DFT results

SevenNet-l3i5 (machine-learned potential) gives Cu2SiO4 in I41/amd a wavenumber of the lowest-lying optical phonon at the Brillouin zone centre (negative if imaginary) of 85.90 cm⁻¹.
PET-MAD-S 1.6 (machine-learned potential) predicts that W4Mo3 in Fmm2 has a wavenumber of the lowest-lying optical phonon at the Brillouin zone centre (negative if imaginary) of 52.49 cm⁻¹.
GGA-PBEsol predicts that HgZnSe2 in P3m1 (+1% uniaxial deformation along [0001]) has a wavenumber of the lowest-lying optical phonon at the Brillouin zone centre (negative if imaginary) of 29.56 cm⁻¹.
PBE+D3(BJ) predicts that CaBiS2F in P4/nmm has a wavenumber of the lowest-lying optical phonon at the Brillouin zone centre (negative if imaginary) of 30.77 cm⁻¹.